Computed values

Si dangling bond (backed by one Ge, one O and one Si) with Sb in place of the Si near the interface of HfO2/SiO2 on Si0.75Ge0.25(001) strained to Si, 0.6 Å into the Si0.75Ge0.25 from interface 1, the upper (001) face of Si0.75Ge0.25 against SiO2; HSE06 (remark: one site in one model; not checked against measurements); passivation reaction energy (negative if exothermic) exchanging atoms with rhombohedral Sb and Si (Fermi level at mid-gap of Si0.75Ge0.25) 0.23 eV
a Si dangling bond (backed by three O) with Sb in place of the Si near the interface of SiO2 on Si(001), 3.1 Å into the amorphous SiO2 from interface 1; r2SCAN (remark: one site in one model; not checked against measurements); passivation reaction energy (negative if exothermic) exchanging atoms with rhombohedral Sb and Si (Fermi level at mid-gap of Si) 1.33 eV